Calculated properties

Sc3Se2S in Immm, orthorhombic, (100) face, d_slab = 3.7 Å / N12 / theoretical band gap Eg: 0.00 eV
MgZn2O3 in C2221, Cu substituting for Mg, 1 in 8 / r2SCAN+D3(BJ) / substitution energy E_sub: 5.13 eV
eta-AuSn4 in Ccce, orthorhombic, (010) face, d_slab = 5.9 Å / PBEsol / E_vac − EF: 3.77 eV
Ta2O5 (tantalum pentoxide) in Cmmm, orthorhombic, F dopant on an O site (F_O) (site 2 of 3), doped with 5% fluorine / B3LYP (remark: doubtful) / total magnetization of the cell: 0.111 μ_B / maximum spin magnetic moment on a single atom: 0.051 μ_B
Sn5Te6 in C2/m, monoclinic, P dopant on a Te site (P_Te) (site 1 of 2), 1-in-18 replacement / r2SCAN / cell parameter a: 7.580 Å / b: 13.17 Å / c-axis lattice parameter: 7.613 Å / mean dopant–neighbour distance over the 5 closest atoms: 2.819 Å / change in average atomic volume: -1.937 %
TiIrGe in Pnma / HSE06 / E_form: -0.85 eV atom⁻¹
MgCd4S5 in R3m, rhombohedral, (11-20) face, d_slab = 8.2 Å / PBEsol / theoretical minimum direct band gap: 1.877 eV
TlFeBr4 in Pnna, orthorhombic, (001) face, d_slab = 10.1 Å / r2SCAN (remark: not the ground state) / net magnetization: 0.83 Bohr magnetons per atom
Hf4Ru7Ge6 in Im-3m, cubic, neutral Ru vacancy (V_Ru) (12-fold site), supercell size: 34 atoms / HSE06 / mean density of states in a window of roughly ±0.4 eV centred on EF: 0.350 states/eV per atom
Sr2MgRhO6 in I4/m, tetragonal / vdW-DF-C09 (remark: not the ground state) / mean density of states in a window of roughly ±0.4 eV centred on EF: 0.643 states/eV per atom
Pd3NiSe8 in C2/m / r2SCAN+D3(BJ) / mean density of states in a window of roughly ±0.4 eV centred on EF: 0.393 states/eV per atom
alpha-ruthenium tetraphosphide, (010) face, d_slab = 4.7 Å / r2SCAN / E_vac − E_CBM: 5.07 eV